DFT results

gas-phase reaction Al(CH3CH(CH3)O)I2 → Al(CH3)I2 + CH3CHO / ωB97M(2)//PBE0-D3(BJ) (remark: not checked against measurements) / 298 K enthalpy of reaction 162.0 kJ/mol
the gas-phase reaction AlH2(acac) → AlH(CH3C(O)CHC(CH2)O) + H2, acac: acetylacetonate / ωB97M-V//PBE0-D3(BJ) (remark: this method missed its lab check) / 298 K enthalpy of reaction 116.4 kJ/mol
gas-phase reaction MoOF4 + Si(CH3)(OSiH3)3 → Mo(OSi(OSiH3)3)(CH3)F4, second reactant: a molecular model of a methyl; surface modeled: a low-k organosilicate / PW6B95-D3(BJ)//ωB97X-D3(BJ) (remark: not checked against measurements) / H(products) − H(reactants) at 298 K 6.9 kJ/mol
gas-phase reaction Mo(cyclo[CH2CHCHCHCHCHCH])(CO)2 + SiF(OH)(OSiH3)2 → MoH(cyclo[CH2CHCHCHCHCHCH])(OSiF(OSiH3)2)(CO)2, second reactant: a molecular model of a silanol beside a fluoride; surface modeled: silica / r2SCAN-D4//ωB97X-D3(BJ) (remark: not checked against measurements; a species has a lower, rearranged form) / H(products) − H(reactants) at 298 K -84.6 kJ/mol
gas-phase reaction ReO3Me + H2O → ReO3(OH) + CH4 / CCSD(T)//PBE0-D3(BJ) (remark: not checked against measurements) / molar enthalpy of reaction, Δ_rH_m, at 298 K -47.1 kJ/mol
the gas-phase reaction Al(CH3CH(CH2)CH3)2(CH3O) → Al(CH3CH(CH2)CH3)2 + CH3O / PBE0-D3(BJ) (remark: not checked against measurements) / 298 K enthalpy of reaction 455.8 kJ/mol / entropy change on reaction at a temperature of 298 K and a pressure of 1 bar 166 J/(mol K)
gas-phase reaction AlH2(EtCp) → AlH(EtCp) + H / ωB97M(2)//PBE0-D3(BJ) (remark: not checked against measurements) / 298 K enthalpy of reaction 337.4 kJ/mol
the gas-phase reaction MoO2Cl → MoO2 + Cl / RPBE//PBE0-D3(BJ) / 298 K enthalpy of reaction 425.1 kJ/mol
the gas-phase protolysis WOCl4 + HI → WOCl3I + HCl / PBE0-D3(BJ)//ωB97X-D3(BJ) (remark: the same calculation in ωB97M-V missed its lab check on transition metals' reaction enthalpies) / H(products) − H(reactants) at 298 K 5.5 kJ/mol
gas-phase addition reaction of OsO4 with HCHO giving OsO2(HCOO)(OH) / PW6B95-D3(BJ)//ωB97X-D3(BJ) (remark: not checked against measurements) / H(products) − H(reactants) at 298 K -157.7 kJ/mol
gas-phase reaction Hf(MeCp)2Me(OMe) + HF → Hf(MeCp)2F(OMe) + CH4 / ωB97M-V//PBE0-D3(BJ) / molar enthalpy of reaction, Δ_rH_m, at 298 K -205.8 kJ/mol / Gibbs free energy of reaction at 298 K and 1 bar -206 kJ/mol / Gibbs free energy of reaction at 500 K and 1 bar -206 kJ/mol / Gibbs free energy of reaction at 700 K and 1 bar -204 kJ/mol
gas-phase abstraction reaction of PtCl2(CO)2 with SiH3 to give PtCl(CO)2 and SiH3Cl / CCSD(T)//ωB97X-D3(BJ) (remark: the same calculation in ωB97M-V missed its lab check on transition metals' reaction enthalpies; strong spin-orbit coupling is left out) / H(products) − H(reactants) at 298 K -125.3 kJ/mol